Computed values

Within DFT (r2SCAN), an In atom (bonded to 6 O; 3.70 Å from the defect) at an O vacancy (charge +2; the missing O was bonded to 2 In and 1 Ga; nearest metals Ga at 2.6 Å, In at 2.6 Å, In at 2.8 Å, In at 3.2 Å and In at 3.4 Å) in amorphous In-Ga oxide (In:Ga = 2:1) (remark: such values missed their lab check, which had only other elements; a learned potential made the glass; includes a lasting rearrangement of the glass) is found to have a ¹¹⁵In nuclear quadrupole coupling constant (C_Q) of 205 MHz and an asymmetry ηQ of the quadrupole coupling tensor of 0.63.
The reaction Hf* + 4 Cl* + 3 Hdmae(g) → Hf vacancy + HfCl(dmae)3(g) + 3 HCl(g) (dmae = 2-dimethylaminoethoxide) at a top Hf atom (originally bonded to 4 O and 3 Cl) on chlorinated monoclinic HfO2(-111), with 9.2 Cl per nm² (1.31 nm² cell) was studied in rev-vdW-DF2//r²SCAN+rVV10 (remark: r2SCAN+rVV10 missed its lab check on which materials etch; includes the strain of a crowded layer; may include a rearrangement of the surface), where its net reaction energy per atom removed equals 0.31 eV.
Within LAK on r²SCAN geometries, an O atom (bonded to 2 In and 3 Zn; 2.79 Å from the defect) at an O vacancy with one H 2.4 Å away (charge -1; as H on metal; the missing O was bonded to 1 In and 2 Zn; the metals nearest to the vacant site are Zn at 1.5 Å, Zn at 1.6 Å, In at 2.4 Å, Zn at 2.8 Å and Zn at 2.9 Å) in non-crystalline In–Ga–Zn oxide with [In]:[Ga]:[Zn] = 5:1:6 (remark: such values missed their lab check; a learned potential made the glass; it may ionize in a larger cell; metals trap two of the electrons, and in HSE06 such forms are almost never as stable as charge +1) is found to have a ¹⁷O QCC (C_Q) of 3.62 MHz.
An O atom (bonded to 4 Zn; 2.74 Å from the defect) at interstitial H (charge -1; as a hydroxyl; nearest metals Zn at 2.4 Å, Zn at 2.4 Å, Zn at 2.4 Å, Zn at 2.7 Å and Ga at 2.9 Å) in a-GaZnO (Ga:Zn = 1:2) was studied in LAK on r²SCAN geometries (remark: such values missed their lab check; a learned potential made the glass; it may ionize in a larger cell; metals trap two of the electrons, and in HSE06 such forms are almost never as stable as charge +1; includes a lasting rearrangement of the glass), where its ¹⁷O QCC (C_Q) equals 4.26 MHz.